Er-doped polar orthorhombic HfO<sub>2</sub> (Pca2₁) with Er on 6.25% of cation sites and charge-compensating vacancies on 1.56% of O sites, (001) thin film under 0% epitaxial strain, equal biaxial, one Hf<sub>30</sub>Er<sub>2</sub>O<sub>63</sub> SQS supercell, single-domain, Cartesian 1 along the longest lattice vector of the polar cell, 3 along +P with fluorite as the zero of polarization | LDA (remark: not checked against measurements) | elastic constant C44: 90 GPa | elastic constant C55: 90 GPa | elastic constant C66: 128 GPa
reaction Ru(C2H4)Cp(CO)2* → RuCp(CO)2* + C2H4* on Ru(0001) | RPBE//rev-vdW-DF2 (remark: the barrier may be far too high, as the path may not begin at the reactant's lowest pose) | activation barrier from the adsorbed reactant: 1.05 eV
gaseous MoF4Cl2⁺, doublet, cation of: dichlorotetrafluoromolybdenum | ωB97X-D3(BJ) | lowest Hirshfeld spin population on one Cl atom: 0.00 | highest Hirshfeld spin population on one Cl atom: 0.98
amorphous HfO2 with 6.7 OH per nm², reaction [C4H9S]* + HfCl4 → Cl* + [C4H9S]HfCl3 at a full inhibitor layer of butanethiol (bound by BuSH + OH* → C4H9S* + H2O; 3.3 per nm²), 1.19 nm² cell | r²SCAN+rVV10 (remark: not checked against measurements; one patch of a glass that a learned potential made) | reaction energy (from the separated reactants to the separated products): 0.28 eV
adsorbed Mo monomer on a pseudomorphic Cu double layer on Rh(111) | GGA-PBEsol (remark: not checked against measurements; the adatom is metastable, as it's lower once it enters or rearranges the surface; functionals disagree on its spin; the added element's arrangement is assumed) | barrier for exchange with a surface atom: 0.291 eV
a (100) superlattice of rutile TiO2 and SiO2, 7 and 1 cation planes in turn, stress-free, space group P2/m, the ideal rutile cell's axes | LDA (remark: the same calculation in PBEsol on the r2SCAN+rVV10 structure missed its lab check) | optical permittivity along a: 6.74 | optical permittivity along b: 6.76 | optical permittivity along c: 8.32
BC adsorbed on Al-terminated Al3Ti(110) | optB88-vdW//rev-vdW-DF2 (remark: the same calculation in rev-vdW-DF2 missed its lab check) | formation energy (against BH3(g), CH4(g) and H2(g)): 0.77 eV
bare Mo(110), Ga atom (bonded to 4 Mo of the surface) of reacted GaCl3 (split into Ga (on Mo) and 3 × Cl (on Mo)), coverage 0.89 per nm² | r²SCAN ΔSCF on r²SCAN+rVV10 geometries (remark: its lab check passed, but had no case like this; its calibration, in a metal, may not carry over; other products may be lower) | core-level Ga 2p3/2 binding energy (from the Fermi level, calibrated to one measured line): 1115.55 eV
gaseous Si(OH)(OEt), name: ethoxo(hydroxo)silicon | binary-encounter-Bethe (BEB) theory on Hartree-Fock orbitals with an ωB97M-V threshold (remark: not checked against measurements) | electron-impact ionization rate coefficient (Maxwellian electrons, kT = 2 eV): 2.7e-16 m³/s | electron-impact ionization rate coefficient (Maxwellian electrons, kT = 3 eV): 2.1e-15 m³/s | electron-impact ionization rate coefficient (Maxwellian electrons, kT = 5 eV): 1.4e-14 m³/s | electron-impact ionization rate coefficient (Maxwellian electrons, kT = 10 eV): 7.3e-14 m³/s
reaction Co(CH2CHCH2)(CO)3(g) + 2 SiH3N(CH3)2(g) → CoSi2(s) + 2 CH3NCH2(g) + 3/2 C2H2(g) + 3 CO(g) + 5 H2(g) | RPBE//rev-vdW-DF2 (remark: this method missed its lab check, putting depositions too far uphill) | electronic reaction energy: 6.46 eV | reaction free energy with each gas at 1 bar (200 °C): 0.21 eV | reaction free energy with each gas at 1 bar (300 °C): -0.90 eV | reaction free energy with each gas at 1 bar (400 °C): -2.01 eV
amorphous InGaZnO<sub>4</sub> with a low mass density of 5.53 g cm⁻³, O atom (bonded to 1 Ga and 3 Zn; to 1 Ga and 2 Zn without the defect; 3.55 Å from the defect) at an O vacancy holding one H (charge +1; as H on metal; the missing O was bonded to 1 Ga and 2 Zn; nearest metals Ga at 1.7 Å, Zn at 1.8 Å, Zn at 2.4 Å, Zn at 3.3 Å and Zn at 3.4 Å) | r²SCAN (remark: such values missed their lab check; a learned potential made the glass) | quadrupole coupling C_Q of ¹⁷O: 4.23 MHz | field-gradient asymmetry η: 0.46
gaseous SnF(OH)3⁻, doublet, anion of: fluorotrihydroxotin | ωB97X-D3(BJ) | largest O-Sn-O angle: 109 degrees
pair of neutral Si and Ta atoms in vacuum, lowest-energy electronic solution found, vs. two non-interacting atoms | scalar-relativistic PBE0 (remark: not checked against measurements; lacks spin-orbit coupling, which matters here) | interaction energy (0.9 Å apart): 184.7 eV | interaction energy (1 Å apart): 117.4 eV | interaction energy (1.1 Å apart): 74.12 eV | interaction energy (1.2 Å apart): 46.95 eV | interaction energy (1.3 Å apart): 29.92 eV | interaction energy (1.4 Å apart): 19.07 eV
gas-phase reaction cyclo[C(CH2)CHCHCHCH] → cyclo[C(CH2)CHCCHCH] + H | CCSD(T)//PBE0-D3(BJ) (remark: not checked against measurements) | reaction enthalpy at 298 K: 484.6 kJ/mol
aluminum and tantalum co-doped ZrO<sub>2</sub>, monoclinic P21/c polymorph, 6.25% and 6.25% of cation sites respectively, stress-free, Zr<sub>28</sub>Al<sub>2</sub>Ta<sub>2</sub>O<sub>64</sub> SQS supercell, one configuration | r²SCAN+rVV10 | mean Bader charge of Al: 2.60 e | mean Bader charge of Zr: 2.68 e | mean Bader charge of Ta: 3.04 e | mean Bader charge of O: -1.35 e
LaMg<sub>2</sub>Pd [Cmcm], geometry optimized at the r²SCAN level, axis convention a < c < b | LAK | mean Fermi velocity: 4.64 ×10⁵ m/s